Zr2Hf2C3 in P-1, (001) face, 11.2 Å film
functional: MS-B86bl
remark: doubtful: it includes the strain energy of another functional's geometry
surface energy: 2.04 J/m²

Zr3Co2Cu3 in P-62m, (10-10) surface, 5.7 Å film
functional: DFT (r2SCAN)
surface energy: 2.26 J/m²

W3Ta in Immm, (010) face, 6.7 Å film
functional: hybrid DFT (HSE06)
remark: doubtful: it includes the strain energy of another functional's geometry
surface energy: 3.71 J/m²

Ga4InP5 in I-4m2, (100) face, 7.8 Å film
functional: hybrid DFT (HSE06)
surface energy: 0.78 J/m²

Sc4Ru3Ga in R-3m, (10-10) surface, 3.9 Å film
functional: DFT (r2SCAN)
surface energy: 1.80 J/m²

Hf4SbAsP2 in P-6m2, (11-20) surface, 3.7 Å film
functional: rev-vdW-DF2
remark: doubtful: it includes the strain energy of another functional's geometry
surface energy: 1.40 J/m²

Al2GaP2Sb in I-4m2, (100) face, 10.0 Å film
functional: r²SCAN+SOC
surface energy: 0.76 J/m²

HfN in P63/mmc, (10-10) face, 10.8 Å film
functional: SevenNet-0 (machine-learned potential)
surface energy: 1.94 J/m²